DFT results

- amorphous In-Ga-Zn oxide (In:Ga:Zn = 1:3:2), In atom (with a share of the trapped electrons; neighbours O at 2.15, 2.22, 2.23 and 2.36 Å; nearest metal Zn at 2.52 Å; 2.73 Å from the defect) at an O vacancy holding one H (charge -1; as H on metal; the missing O was bonded to 1 In, 1 Ga and 2 Zn; nearest metals Ga at 1.5 Å, Zn at 1.9 Å, Zn at 2.6 Å, In at 2.7 Å and Ga at 3.6 Å): DFT-r2SCAN (remark: such values missed their lab check, which had only other elements; a learned potential made the glass; it may ionize in a larger cell; metals trap two of the electrons, and in HSE06 such forms are almost never as stable as charge +1) ¹¹⁵In C_Q -271 MHz, electric-field-gradient (EFG) asymmetry η 0.42
- amorphous mixed oxide of indium, gallium and zinc in the atomic proportions 4:2:3, In atom (bonded to 5 O at 2.01 to 2.23 Å), undefected host, quenched structure no. 4: DFT-r2SCAN (remark: such values missed their lab check, which had only other elements; a learned potential made the glass) ¹¹⁵In C_Q -229 MHz, electric-field-gradient (EFG) asymmetry η 0.56
- amorphous mixed oxide of indium, gallium and zinc in the atomic proportions 4:1:1, In atom (bonded to 5 O; to 6 O without the defect; 2.28 Å from the defect) at an O vacancy (charge +2; the missing O was bonded to 4 In; nearest metals In at 2.3 Å, In at 2.3 Å, In at 2.5 Å, In at 2.6 Å and Ga at 3.7 Å): HSE06 on r2SCAN geometries (remark: such values missed their lab check, which had only other elements; a learned potential made the glass) ¹¹⁵In C_Q 186 MHz
- amorphous InZnO_x (In/Zn = 1/5), In atom (bonded to 5 O; 3.12 Å from the defect) at interstitial H (charge +1; as a hydroxyl; nearest metals Zn at 2.4 Å, Zn at 2.5 Å, Zn at 2.6 Å, Zn at 2.6 Å and Zn at 2.7 Å): DFT-r2SCAN (remark: such values missed their lab check, which had only other elements; a learned potential made the glass; includes a lasting rearrangement of the glass) ¹¹⁵In C_Q -109 MHz, electric-field-gradient (EFG) asymmetry η 0.32
- amorphous mixed oxide of indium, gallium and zinc in the atomic proportions 2:1:1, In atom (bonded to 5 O; 3.75 Å from the defect) at an O vacancy (charge 0; the missing O was bonded to 1 Ga and 2 Zn; nearest metals Ga at 1.6 Å, Zn at 1.6 Å, Zn at 2.8 Å, Zn at 3.0 Å and Zn at 3.3 Å): DFT-r2SCAN (remark: such values missed their lab check, which had only other elements; a learned potential made the glass) ¹¹⁵In C_Q 287 MHz, electric-field-gradient (EFG) asymmetry η 0.66
- InGaZnO$_{4}$ in a low-density amorphous state at 4.75 g/cm³, In atom (bonded to 5 O; 3.94 Å from the defect) at interstitial H (charge +1; as a hydroxyl; nearest metals Zn at 2.4 Å, Ga at 2.5 Å, Ga at 2.6 Å, In at 2.8 Å and In at 3.0 Å): HSE06 on r2SCAN geometries (remark: such values missed their lab check, which had only other elements; a learned potential made the glass; includes a lasting rearrangement of the glass) ¹¹⁵In C_Q -157 MHz
- amorphous mixed oxide of indium, gallium and zinc in the atomic proportions 2:2:1, In atom (bonded to 5 O at 2.03 to 2.26 Å), undefected host, quenched structure no. 1: LAK on r2SCAN geometries (remark: such values missed their lab check, which had only other elements; a learned potential made the glass) ¹¹⁵In C_Q -163 MHz
- amorphous InGaO_x (In/Ga = 3/1), In atom (bonded to 5 O; 3.77 Å from the defect) at an O vacancy holding one H (charge -1; as H on metal; the missing O was bonded to 3 In and 1 Ga; nearest metals Ga at 1.6 Å, In at 2.3 Å, In at 2.6 Å, In at 3.0 Å and In at 3.6 Å): HSE06 on r2SCAN geometries (remark: such values missed their lab check, which had only other elements; a learned potential made the glass; it may ionize in a larger cell; metals trap two of the electrons, and in HSE06 such forms are almost never as stable as charge +1) ¹¹⁵In C_Q 254 MHz